Simulation summary

[HSE06 on r2SCAN+rVV10 geometries] P21/c HfO2, pinned to the (001) surface mesh of the polar phase at 0% biaxial strain, own lowest-energy film orientation (remark: not checked against measurements): film energy relative to the polar orthorhombic phase (Pca2_1) film = -58.1 meV per formula unit
[r²SCAN] monoclinic (P21/c) Hf0.5Zr0.5O2 with Ti on 6.25% of the cation sites, clamped to the polar phase's (001) plane at -2% biaxial strain, in its own lowest orientation, one quasi-random Hf15Zr15Ti2O64 cell (remark: not checked against measurements): film energy relative to the polar orthorhombic phase (Pca2_1) film = -50.6 meV per formula unit
[r²SCAN] ZrO2 in the antipolar orthorhombic phase, space group Pbca (No. 61), pinned to the (001) surface mesh of the polar phase at -3% biaxial strain, own lowest-energy film orientation (remark: not checked against measurements): film energy relative to the polar orthorhombic phase (Pca2_1) film = -83.5 meV per formula unit
[HSE06 on r2SCAN+rVV10 geometries] t-Hf0.5Zr0.5O2:Y (P42/nmc) with 6.25% Y on the cation sublattice and 1.56% charge-compensating V_O on the O sublattice, epitaxial constraint: polar phase (001), biaxial strain +2%, orientation of lowest energy for this phase, 1 SQS, Hf15Zr15Y2O63 (remark: the same calculation in r2SCAN+rVV10 missed its lab check; the tetragonal cell is distorted, and is tetragonal only on average): film energy relative to the polar orthorhombic phase (Pca2_1) film = -41.0 meV per formula unit
[r2SCAN+rVV10] antipolar Pbca phase of Hf0.5Zr0.5O2 with 6.25% Ce substitution on the cation sublattice, epitaxial constraint: polar phase (001), biaxial strain -2%, orientation of lowest energy for this phase, 1 SQS, Hf15Zr15Ce2O64 (remark: not checked against measurements): film energy relative to the polar orthorhombic phase (Pca2_1) film = -42.2 meV per formula unit
[HSE06 on r2SCAN+rVV10 geometries] ZrO2:Al (Pca2₁, 6.25% cation-site substitution, 1.56% of O sites vacant for charge balance), epitaxial constraint: polar phase (111), biaxial strain 0%, orientation of lowest energy for this phase, 1 SQS, Zr30Al2O63 (remark: not checked against measurements): film energy relative to the polar orthorhombic phase (Pca2_1) film = 0.0 meV per formula unit
[LDA] Ba-doped monoclinic HfO2 (P21/c) with Ba on 3.12% of cation sites and charge-compensating vacancies on 1.56% of O sites, epitaxial constraint: polar phase (111), biaxial strain 0%, orientation of lowest energy for this phase, 1 SQS, Hf31BaO63 (remark: not checked against measurements; the monoclinic phase is strongly distorted): film energy relative to the polar orthorhombic phase (Pca2_1) film = 65.8 meV per formula unit
[r²SCAN] monoclinic (P21/c) HfO2 with Mg on 3.12% of the cation sites and compensating vacancies on 1.56% of the O sites, clamped to the polar phase's (111) plane at +2% biaxial strain, in its own lowest orientation, one quasi-random Hf31MgO63 cell (remark: not checked against measurements): film energy relative to the polar orthorhombic phase (Pca2_1) film = -17.4 meV per formula unit